silicon-I, Ge–H complex ($\mathrm{Ge_{Si}}$–$\mathrm{H_{i}}$), charge -1, C3v symmetry, atom: the defect's H, with 1 Si as neighbours / r2SCAN / on-site force constant along the stiffest axis (all other atoms fixed): 6.13 eV/Å² / middle eigenvalue of the on-site force-constant matrix with all other atoms held fixed: 2.17 eV/Å² / self-force constant along the softest principal axis with the rest of the lattice frozen: 2.17 eV/Å² / H − D isotopic difference in harmonic zero-point vibrational energy (ZPVE): 51 meV
alpha-quartz SiO2 (P3221), C on O's site next to C on Si's site, charge 0, C1 symmetry, atom: the defect's C nearest to O, with 2 O and 1 C as neighbours / r2SCAN / on-site force constant along the stiffest axis (all other atoms fixed): 77.8 eV/Å² / middle eigenvalue of the on-site force-constant matrix with all other atoms held fixed: 53.7 eV/Å² / self-force constant along the softest principal axis with the rest of the lattice frozen: 14.2 eV/Å²